Calculated properties

r2SCAN gives CsZnAuSe2 (cesium zinc gold selenide) (Cmme, no. 67) a net magnetic moment of 0.00 μB/atom. r2SCAN predicts that Ca2Zn5Ge (calcium zinc germanide) (Cmcm, no. 63) has a net magnetic moment of 0.00 μB/atom.